{"formula": "iridium", "sg": "#225", "case": "atomic nitrogen adsorbed on the (111) surface, N adsorbed at the close-packed B step (triangular microfacet) of unreconstructed stepped (332) with 12.5 Å wide terraces, coordinated to 2 edge Ir, one adsorbate every 8.1 Å along the step", "xc": "DFT (PBEsol)", "height above the unrelaxed step edge [Å]": 0.99, "offset from the unrelaxed step edge towards the lower terrace [Å]": 0.49, "shortest N-Ir distance [Å]": 1.85}